Computed values

With DFT-HSE06, we obtain for the point defect Cu_Sn in rutile tin dioxide (charge 0, spin 3/2, about C2v symmetry, nucleus: O with 1 Cu at 2.01 Å and 2 Sn at 2.05 Å, 2.01 Å from the atom with the most spin, mean of 4 alike) (remark: the ground state is unsure) a p contribution to the site's PAW-sphere spin magnetisation of 0.142 electrons.
With DFT-HSE06, we obtain for Mg on Ga's site next to Mn on Ga's site in wurtzite GaN (P63mc) (charge 0, spin 3/2, about Cs symmetry, nucleus: N with 1 Mn at 1.81 Å, 2 Ga at 1.97 to 1.98 Å and 1 Mg at 2.12 Å, 1.81 Å from the atom with the most spin) a p contribution to the site's PAW-sphere spin magnetisation of -0.092 electrons.
Calculations on the point defect Hg_Ge in rutile germanium dioxide (P42/mnm, #136) (charge +1, spin 1/2, about D2h symmetry, nucleus: O with 3 Ge at 1.86 to 1.89 Å, 4.38 Å from the atom with the most spin, mean of 2 alike) with DFT-HSE06 yield a p contribution to the site's PAW-sphere spin magnetisation of 0.035 electrons.
Calculations on Al on Zr's site next to a vacancy of O in HfZrO4 (Pc) (polar orthorhombic phase, Hf and Zr in alternate (001) planes, charge 0, spin 1/2, on the O site with 2 Hf and 2 Zr at a mean 2.19 Å, about C1 symmetry, nucleus: O with 2 Hf at 2.04 to 2.17 Å and 1 Zr at 2.11 Å, 3.5 Å from the atom with the most spin) with DFT-HSE06 yield a p contribution to the site's PAW-sphere spin magnetisation of 0.009 electrons.